DFT results

monoclinic ZrO2 [P21/c], temperature: 600 by Boltzmann equation in PET-MAD (on a structure that the potential relaxed and DFT didn't) => MFP below which phonons contribute 50% of κ_lat at 600 K (ML potential, BTE) 7.4 nm